Simulation summary

Crystal, Space group, Functional, Result
CSi7, "Pm, #6", GFN1-xTB (tight binding), volume 18.8 Å³ per atom
Cd3Se2Te, P21, DFT (PBEsol), lattice constant a 4.400 Å; lattice constant b 7.186 Å; lattice constant c 11.64 Å